Compound, Theory, Remark, Thermochemical threshold energy at 0 K [eV]
the gas-phase dissociative ionization e⁻ + TeHPh → TeH⁺ + Ph + 2 e⁻, r2SCAN-D4//ωB97X-D3(BJ), not checked against measurements, 11.51
gas-phase dissociative ionization e⁻ + BMeF2 → BMeF + F⁺ + 2 e⁻, CCSD(T)//ωB97X-D3(BJ), not checked against measurements, 24.73